We ran PBEsol on Al2O3: α-Al2O3 with 1 F and 2 O added, in charge state −1, structure b35fd5 and found that its energy relative to the starting structure is -0.14 eV.
When CoAuO2 in R-3m is calculated with r²SCAN, the shear modulus G is 74 GPa and the elastic modulus is 199 GPa.
We ran r²SCAN on ErYIr2 in Fm-3m (remark: 4f moments left out; the magnetic order is undecided) and found that its magnetization M is 0.00 Bohr magnetons per atom.
We ran r²SCAN on SiTeTh in Pmma (no spin) and found that its formation energy is -1.01 eV per atom.